orthorhombic K4TlCl5 [Immm] was studied in r²SCAN+SOC, where its energy separation of the spin-split valence bands equals 0.00 meV, its spin-splitting parameter α of the valence band equals 0.00 eV Å, its SOC-induced conduction-band spin splitting equals 0.00 meV and its k-linear conduction-band spin-splitting coefficient equals 0.00 eV Å.

C4H20FO4P [I41/a] was studied in r²SCAN+SOC, where its energy separation of the spin-split valence bands equals 0.00 meV, its spin-splitting parameter α of the valence band equals 0.00 eV Å, its SOC-induced conduction-band spin splitting equals 0.00 meV and its k-linear conduction-band spin-splitting coefficient equals 0.00 eV Å.

Within r²SCAN+SOC, triclinic BaHg2(BO3)2 [P-1] is found to have an energy separation of the spin-split valence bands of 0.00 meV, a spin-splitting parameter α of the valence band of 0.00 eV Å, a SOC-induced conduction-band spin splitting of 0.00 meV and a k-linear conduction-band spin-splitting coefficient of 0.00 eV Å.

Within r²SCAN+SOC, YBe2B4O8(BO3) [Pna21] is found to have an energy separation of the spin-split valence bands of 1 meV and a SOC-induced conduction-band spin splitting of 0.00 meV.